DFT results

At the LAK on r2SCAN geometries level, an O atom (bonded to 3 In and 1 Zn; 2.37 Å from the defect) at interstitial H (charge -1; as H on metal; nearest metals Zn at 1.7 Å, In at 2.2 Å, In at 2.2 Å, Ga at 2.9 Å and In at 3.3 Å) in low-density non-crystalline InGaZnO4 (mass density 4.75 g/cm³) (remark: such values missed their lab check; a learned potential made the glass; usually not the lowest form at this charge; includes a lasting rearrangement of the glass; the sign means little, as η is near 1) shows a nuclear quadrupole coupling constant C_Q of ¹⁷O of -2.13 MHz.